Computed values

[DFT-r2SCAN] cubic MgCu4Sn (F-43m, no. 216), under uniaxial strain of +1% in the [110] direction: density of states within about 0.2 eV of the Fermi energy = 0.144 states/eV per atom, strain energy Es = 0.667 meV/atom, σ_uniaxial (tensile > 0) = 1.628 GPa
[DFT-PBE] orthorhombic TaNbSb2 (Imm2, no. 44): K0 = 130 GPa